Simulation summary

HfSSe (#156), 2D sheet, 2-layer-thick film by PBE+D3(BJ) -> cleaving energy 0.43 J/m²
beta-gallium selenide, 2D sheet, 2-layer-thick film by PET-OMAD-S+D3(BJ) (machine-learned potential) -> cleaving energy 0.49 J/m²
BiSbSeTe2 (R3m), sheet, 1 layer by PBE+D3(BJ) -> cleaving energy 0.46 J/m²
Bi₄S₃Te₃ (#8), 2D sheet, 2-layer-thick film by PET-MAD-S 1.6+D3(BJ) (machine-learned potential) -> cleaving energy 0.38 J/m²